Simulation summary

We ran LDA on Nb substituting for V (12-fold site) in V5Sb4 (I4/m) (1 in 15) and found that its near-Fermi-level density of states (DOS, window half-width ≈ 0.4 eV) is 0.766 states/eV per atom.
We ran OFR2 on Sb substituting for W in WAl5 (P6322) (1 in 8) and found that its near-Fermi-level density of states (DOS, window half-width ≈ 0.4 eV) is 0.319 states/eV per atom.
We ran GGA-PBEsol on SrCoIrGe2 (No. 22) and found that its near-Fermi-level density of states (DOS, window half-width ≈ 0.4 eV) is 0.437 states/eV per atom.
When neutral Zn(i) in RhZnSn (No. 216) (24-atom cell) is calculated with SOGGA, the near-Fermi-level density of states (DOS, window half-width ≈ 0.4 eV) is 0.421 states/eV per atom.
We ran r²SCAN on BaBi2 (No. 141) and found that its near-Fermi-level density of states (DOS, window half-width ≈ 0.4 eV) is 0.484 states/eV per atom.
When Ru2Pt3 (No. 166) is calculated with HSE06, the near-Fermi-level density of states (DOS, window half-width ≈ 0.4 eV) is 0.817 states/eV per atom.
When neutral Va(Ag) in Sc4Ag2ZnAl (No. 166) (32-atom cell) is calculated with r²SCAN, the near-Fermi-level density of states (DOS, window half-width ≈ 0.4 eV) is 0.801 states/eV per atom.
When Y2PdGa (Fm-3m) is calculated with HSE06, the near-Fermi-level density of states (DOS, window half-width ≈ 0.4 eV) is 0.483 states/eV per atom.